First-principles data

| Formula | System | Method | Remark | C_Q(¹⁷O) [MHz] |
|---|---|---|---|---|
| amorphous InGaZnO4 (cooled at 270 K/ps) | O atom (bonded to 1 In, 1 Ga and 1 Zn at 1.83 to 2.07 Å) (the lower in coupling of 2 such), defect-free, quenched sample 1 | LAK on r2SCAN geometries | such values missed their lab check; a learned potential made the glass | -5.31 |